Computed values

r2SCAN gives B$_{2}$F$_{8}$NaRb in P-3, no. 147 a net moment of 0.00 μB/atom.
r²SCAN+D4 predicts that IRhTe in P3m1, no. 156 has a net moment of 0.00 μB/atom.
r²SCAN+rVV10 predicts that NaLiPb2F6 in P3 has a net moment of 0.00 μB/atom.
PBE predicts that ε-zirconium dihydride in I4/mmm, no. 139 has a net moment of 0.00 μB/atom.